At the RPBE on r2SCAN geometries level, a PKA on the O sublattice of InGaZnO₄ (layered, Ga/Zn-ordered structure, axes b < a < c, bonded to 1 Ga and 3 In, 182-atom cell at 0 K, kicked along [-1 0.76 0.51], 20° from pointing at a bonded neighbour, on a line that passes 0.8 Å from the In atom 2.1 Å ahead, one trajectory after a recoil of 29.7 eV) (remark: not checked against measurements; may be off, as a trajectory didn't conserve energy well; may depend on the k-points and the cell's size) shows a potential energy over the perfect crystal's (at the trajectory's highest frame) of 19.12 eV.
At the r2SCAN molecular dynamics level, a PKA on the Ga sublattice of GaSb (F4̄3m) (E_recoil = 7.57 eV, single run, T = 0 K, N = 144 atoms, CN = 4 (Sb), PKA direction [-1 1 0.2], 43° off the PKA→Sb bond vector, impact parameter b = 0.6 Å to Ga 4.3 Å ahead) shows a potential energy over the perfect crystal's (at 650.42 fs) of 5.54 eV.